DFT results

aniline adsorbed on hydroxylated monoclinic ZrO2(-111), with 4.5 bridging OH per nm², coverage 0.75 per nm², intact | r²SCAN+rVV10 (remark: a bond of the surface opens) | shortest bond from adsorbate N to surface Zr 2.44 Å | shortest hydrogen bond (N-H···O, from the adsorbate's H to the acceptor) 1.84 Å | largest change in N-H bond length on adsorption 0.033 Å | largest change in C-N bond length on adsorption 0.031 Å